Within EAM (force field), the (010) surface of Ta2Mo3 (space group Fmmm) (4.6 Å film) is found to have a surface energy γ of 2.08 J m-2.

Within PBE+D3(BJ), a freestanding sheet of 1T-HfS2 (4 layers) is found to have a calculated smallest direct gap of 1.874 eV.